DFT results

* surface reaction Rh(CH₂CHCH₂)₃_ads → Rh(CH₂CHCH₂)₂_ads + CH₂CHCH₂_ads on Rh(111) with an O precoverage of 5.1 × 10¹⁴ atoms/cm², simulation cell of 1.57 nm² in the surface plane: rev-vdW-DF2 (remark: this method missed its lab check on clean surfaces' barriers; the clean surface was searched harder than the layer; only an estimate, as no saddle converged; the clean surface's value is doubtful) transition-state destabilization relative to the clean surface, both energies referenced to the gas (positive = less stable) 0.04 eV
* reaction Ru(acac)2(CO)2* → Ru(acac)2(CO)* + CO* on Ru(0001) precovered with 1.9 acac per nm², 1.59 nm² cell, acac: acetylacetonate: r2SCAN+rVV10//rev-vdW-DF2 (remark: the same calculation in rev-vdW-DF2 missed its lab check on clean surfaces' barriers; the saddle has no imaginary mode on a rigid slab; it binds differently on the clean surface) transition-state destabilization relative to the clean surface, both energies referenced to the gas (positive = less stable) 1.12 eV
* the reaction MoH2Cp2* → MoH2(Cp)* + (Cp)* on Mo(110) precovered with 4.6 H per nm², 1.75 nm² cell: RPBE//rev-vdW-DF2 (remark: the clean surface was searched harder than the layer; the clean surface's value is doubtful) transition-state destabilization relative to the clean surface, both energies referenced to the gas (positive = less stable) 0.09 eV
* reaction AlH(CH3)2* → AlH(CH3)* + CH3* on Al/Ni-terminated NiAl(110) precovered with 8.5 CO per nm², simulation cell of 0.94 nm² in the surface plane: optB88-vdW//rev-vdW-DF2 (remark: the same calculation in rev-vdW-DF2 missed its lab check on clean surfaces' barriers; it binds differently on the clean surface) transition-state destabilization relative to the clean surface, both energies referenced to the gas (positive = less stable) 0.83 eV